Formula & Symmetry & Case & Functional & Remark & Result & lab value \\
\hline
MnGe(BO$_{3}$)$_{2}$ & R$\bar{3}$, #148 & - & r2SCAN+U & - & V/N 9 Å3/atom & - \\
SnS & Pca2$_{1}$, #29 & - & r2SCAN+rVV10 & - & magnetic moment 0.0 μB per atom & - \\
PF$_{3}$ & P2$_{1}$3, #198 & - & HSE06+D3 & - & V/N 19 Å3/atom & - \\
CuAlO2 & P63/mmc & - & Boltzmann equation in r2SCAN+U & - & wave-like tunneling fraction of the lattice thermal conductivity at 300 K from the Boltzmann transport equation with r2SCAN+U 4.78 %; κ$_{lat}$ anisotropy ratio (max/min) at 300 K from BTE calculations using r2SCAN with a Hubbard U correction 1.49; κ$_{lat}$ along the lowest-conductivity axis (T = 300 K, BTE, r²SCAN+U) 52.37 W/(m K); r2SCAN+U BTE mode-averaged phonon linewidth normalized by frequency at 300 K 2.34 %; directionally averaged κ$_{L}$ at 300 K (BTE, r2SCAN+U) 61.00 W/(m K); average lattice thermal conductivity at 300 K for a grain size of 20 nm (r2SCAN+U) 17.3 W/(m K) & CuAlO2 (delafossite, R-3m): thermal conductivity = 3.5 W/(m K) (298 K, bulk material) \\
BaLa$_{2}$Se$_{2}$F$_{4}$ & I4/mmm, #139 & - & r2SCAN & - & V/N 20 Å3/atom & - \\
ordered HgGa$_{2}$Ge$_{0.5}$Si$_{0.5}$P$_{4}$ & Pm, #6 & - & HSE06 & - & V/N 21 Å3/atom & - \\
Rb$_{2}$Sn$_{5}$As$_{6}$ & I$\bar{4}$3m, #217 & - & HSE06 & - & calculated smallest direct gap 0.71 eV & - \\
YCuO$_{2}$ & Pnnm, #58 & temperature: 300, mass of: Cu, mass: 8.0 & Boltzmann equation in the hybrid HSE06, with Cu's mass set to 8 & - & HSE06 Boltzmann-transport mean phonon thermal conductivity at 300 K with mass substitution on one element 5.89 W/(m K); phonon thermal conductivity κ$_{ph}$ in the best heat-conducting direction at 300 K from HSE06 Boltzmann transport, with the mass of one atomic species altered 7.55 W/(m K); lattice thermal conductivity along the least conductive direction at 300 K (BTE, HSE06, atomic mass of one element changed) 4.64 W/(m K); HSE06 BTE anisotropy factor of κ$_{lat}$ (max/min over directions) at T = 300 K with the mass of one atomic species changed 1.63; isotopically pure κ$_{lat}$ at 300 K (orientational average, phonon BTE, HSE06, mass substitution on one element) 5.90 W/(m K); mean relative phonon linewidth at 300 K (BTE, HSE06, one element's mass changed) 3.07 % & - \\
HgAl$_{2}$Ge$_{2}$O$_{6}$ & P$\bar{3}$1m, #162 & - & HSE06 & - & E$_{f}$ -2.1 eV/atom & - \\
zinc-blende GaSb & F-43m & temperature: 300 & derived from AMSET without the carriers' screening of phonons (r2SCAN's bands fitted to HSE06's, with spin-orbit coupling), and from the phonons' Boltzmann equation (r2SCAN) & - & n-type zT_max at 600 K with κ$_{lat}$ extrapolated from 300 K 0.19 & - \\
CsHg$_{2}$Cl$_{5}$ & P2$_{1}$/m, #11 & - & r2SCAN+rVV10 & - & V/N 29 Å3/atom & - \\
LuBiO$_{3}$ & R$\bar{3}$, #148 & (0001) slab & r2SCAN & - & surface energy γ 0.2 J/m2 & - \\
CaIn$_{4}$Sn$_{4}$ & I4/mmm, #139 & (301) slab & r2SCAN & - & electron work function 3.8 eV & - \\
Na$_{2}$Ni$_{5}$CoO$_{12}$ & P2/m, #10 & - & r2SCAN+U & the magnetic order is undecided & maximum on-site magnetic moment 0.92 μB; saturation magnetisation μ_0M_s 0.05 T; energetic preference for ferromagnetism over the lowest-lying alternative ordering 0.0 meV per magnetic atom & - \\
La$_{4}$NiGa$_{6}$Al$_{6}$ & Im$\bar{3}$m, #229 & - & a learned potential, quasi-harmonic to first order, on a structure that the potential relaxed and DFT didn't & - & α$_{L}$ (directional avg., 300 K, ML potential) 14.6 ppm/°C; mean linear thermal expansion coefficient from 300 to 1000 K predicted by a machine-learning potential 15.2 ppm/°C; average Grüneisen parameter at 300 K from a machine-learning potential 1.71; thermal pressure coefficient at 300 K from a machine-learning potential 3.30 MPa/K; a-axis CTE at 300 K (MLIP) 14.6 ppm/°C; b-axis CTE at 300 K (ML potential) 14.6 ppm/°C & - \\
NbMo$_{2}$Al & Fm$\bar{3}$m, #225 & - & r2SCAN & - & ⟨ε$_{2}$^inter⟩ (λ = 800–2500 nm) 47.6; average C$_{abs}$/V of a small sphere in water (λ = 700–1350 nm) 4.6 μm² per μm³; average C$_{abs}$/V of a small sphere in water (λ = 400–700 nm) 10.3 μm² per μm³ & - \\